Calculated properties

Formula & Space group & Method & Result \\
\hline
LaCuTe2 & P3m1 & DD-r²SCANH with spin-orbit coupling & energy by which the lowest direct gap exceeds the band gap with the DD-r2SCANH functional 0.57 eV \\
MgZnSe2 & P-4m2 & G0W0@r²SCAN (with r²SCAN's spin-orbit coupling added) & calculated smallest direct gap from G0W0 with spin-orbit coupling 3.39 eV; calculated energy of the minimum direct gap above Eg in G₀W₀ with SO coupling 0.00 eV \\